HSE06 hybrid DFT gives interstitial Zn in zinc-blende SiGe (F-43m) (an ordered alloy, charge +1, spin 1/2, about Td symmetry, nucleus: Ge with 4 Si at 2.40 to 2.47 Å and 1 Zn at 2.83 Å, 2.83 Å from the atom with the most spin, mean of 6 alike) (remark: the isotropic part lacks core polarization) a ⁷³Ge principal hyperfine coupling constant of smallest magnitude of -12.6 MHz, a ⁷³Ge A-tensor principal component (second largest in magnitude) of -13.0 MHz and a principal ⁷³Ge HFCC of greatest magnitude of -13.8 MHz. HSE06 hybrid DFT gives the H-Hf pair (Hᵢ–Hf_{Ge}) in alpha-quartz germanium(IV) oxide (charge 0, spin 1/2, about C1 symmetry, nucleus: Ge with 4 O at 1.76 to 2.18 Å, with the most spin) (remark: this charge is never the stable one; the isotropic part lacks core polarization) a ⁷³Ge principal hyperfine coupling constant of smallest magnitude of -544 MHz, a ⁷³Ge A-tensor principal component (second largest in magnitude) of -546 MHz and a principal ⁷³Ge HFCC of greatest magnitude of -591 MHz. HSE06 hybrid DFT predicts that the Si-N pair (Si_{Ge}–N_{Ge}) in diamond-cubic germanium (at the measured lattice, charge 0, spin 1/2, about Cs symmetry, nucleus: Ge with 4 Ge at 2.45 Å, 4.0 Å from the atom with the most spin) (remark: the isotropic part lacks core polarization) has a ⁷³Ge principal hyperfine coupling constant of smallest magnitude of -13.6 MHz, a ⁷³Ge A-tensor principal component (second largest in magnitude) of -14.1 MHz and a principal ⁷³Ge HFCC of greatest magnitude of -20.0 MHz.